## YAlAs$_{2}$ [P4/mmm]
WC results
formation enthalpy: -0.75 eV atom⁻¹

## PbZn$_{5}$S$_{6}$ [P3m1]
PET-OMat-S (machine-learned potential) results
formation enthalpy: -0.71 eV atom⁻¹

## In$_{4}$Ga$_{3}$N$_{6}$As [R3m]
PET-OMat-S (machine-learned potential) results
formation enthalpy: -0.04 eV atom⁻¹

## V2O5 [I4/mmm]
DFT (r2SCAN) results
formation enthalpy: -2.24 eV atom⁻¹
experiment: V2O5 (orthorhombic, Pmmn): formation enthalpy = -1551 kJ/mol (298 K)